Crystal  Case  Theory  Remark  (-1/-2) charge transition level above the VBM of 4H-SiC [eV]
Si vacancy near the interface of nitrided SiO2 on 4H-SiC(11-20)  2.2 Å deep in the 4H-SiC, measured from interface 1  TASK  one site in one model; a metastable level in HSE06; a broken-symmetry spin state; the same calculation in HSE06 missed its lab check  1.80